Simulation summary

Within DD-PBE0, F on O's site in amorphous In-Ga-Zn oxide (In:Ga:Zn = 2:3:1) (at an O site originally bonded to Ga at 1.86 Å, Ga at 2.06 Å, In at 2.20 Å, In at 2.23 Å, Fermi level at the conduction band minimum, against ½F2 and ½O2) (remark: a learned potential made the glass; not checked against measurements; one site in one model; includes a lasting rearrangement of the glass) is found to have an E_f (q = -1) of 0.46 eV. the gas-phase silylation Ir(CH2CHCHCH2)Cp + SiH4 → Ir(CH2CHCHCH2)(SiH3) + CpH was studied in transition-state theory with Eckart tunneling on ωB97M-V//ωB97X-D3(BJ) (remark: not checked against measurements; in ωB97M-V at 300 °C it's limited by the products' separation, so only an upper bound), where its common logarithm of the limiting high-pressure reaction probability per collision at 100 °C equals -25.7, its common logarithm of the limiting high-pressure reaction probability per collision at 200 °C equals -19.6, its common logarithm of the limiting high-pressure reaction probability per collision at 300 °C equals -15.7 and its common logarithm of the limiting high-pressure reaction probability per collision at 400 °C equals -13.3. An O atom (bonded to 3 In and 1 Zn; 3.50 Å from the defect) at interstitial H (charge +1; as a hydroxyl; nearest metals In at 2.6 Å, In at 2.6 Å, In at 2.7 Å, In at 3.2 Å and In at 3.5 Å) in amorphous multicomponent oxide with In, Ga and Zn cations in a mole ratio of 4:1:1 was studied in r²SCAN (remark: such values missed their lab check; a learned potential made the glass; the structure isn't a minimum in HSE06), where its ¹⁷O NMR quadrupolar coupling parameter C_Q equals 1.45 MHz and its quadrupolar asymmetry equals 0.59. Within rev-vdW-DF2//r2SCAN+rVV10, the reaction OH* + PhPO3H2 → C6H6O3P* + H2O (PhPO3H2 = phenylphosphonic acid) on methylated a-SiO₂ (SiOCH model) with 2.8 Si-CH₃ and 1.4 OH per nm² (simulation cell cross-section 1.45 nm²) (remark: r2SCAN+rVV10 missed its lab check on barriers; one patch of a glass that a learned potential made; the slab may have a lower form) is found to have an E_a from the adsorbed state of 1.88 eV and a ΔE_TS (vs. separated reactants) of 0.56 eV.